Calculated properties

DFT (PBE) gives Tc4Fe2GeSi in No. 166 a net magnetic moment μ of 0.0 μB/atom. r2SCAN, of the electrons alone, at long wavelengths predicts that NaAlMo2O8 in No. 164 has a RI of 1.772 and a double refraction of 0.057. DFT (r2SCAN) predicts that InSb2S4I in No. 12 has an ε_∞ of 10.04. HSE06+D3 predicts that KC2N3 in No. 13 has a computed direct band gap of 4.61 eV, a calculated density of 2.27 g cm⁻³ and an energy relative to competing phases of 7 meV atom⁻¹. DFT (r2SCAN) gives NiPd2Be3 in P-3m1 a net magnetic moment μ of 0.0 μB/atom. DFT (r2SCAN) gives Pd3PtIn4 in Im-3m a photon-energy span of the hyperbolic band of 0.00 eV, a chroma of 3, a lightness index L* of 74, a CIE a* of 3, a b* color value (+ yellow, − blue) of 2 and a plasma energy (minimum over polarisation directions) of 7.37 eV. a learned potential, Reuss's bound at 300 K, on a structure that the potential relaxed and DFT didn't predicts that Li2NiMnO4 in No. 10 has a MLIP-predicted bulk modulus (Reuss average) at 300 K of 125.1 GPa. hybrid DFT (HSE06) gives KLaSnSe3 in No. 62 a computed E_g of 1.4 eV. r2SCAN+U predicts that LiTl2CoF6 in P-3m1 has a net magnetic moment μ of 0.0 μB/atom. DFT (r2SCAN) predicts that Ba2PdO2Cl2 in No. 139 has a V/N of 21 Å^3/atom. hybrid DFT (HSE06) predicts that Pb2SBr2 in No. 164 has a computed E_g of 2.1 eV. DFT (PBEsol) predicts that CaCu3Ga2 in No. 65 (wavelength: 555, thickness: 10) has a b* color value (+ yellow, − blue) of 10, a chroma of 10, a solar absorptance of a flat surface of 30 %, a light transmittance τ_v of a layer of thickness 10 nm under daylight illumination of 35 %, a photon-energy span of the hyperbolic band of 0.00 eV and an absolute reflectance anisotropy between polarizations at 555 nm of 3 points.